- bare (111)-oriented copper surface, Si atom (in SiH3; bonded to 3 H, and to 3 Cu of the surface; one of 2 alike) of reacted Si2H6 (split into 2 × SiH3 (on Cu)), coverage 1.14 per nm²: r²SCAN+rVV10 (remark: other products may be lower) smallest bonded Si–H distance 1.49 Å, largest bond length d(Si–H) 1.58 Å, d_min(Si_ads–Cu_surf) 2.36 Å, maximum Si–Cu bond distance to the substrate 2.53 Å, height above the topmost non-hydrogen atom of the adsorbate-free surface 2.0 Å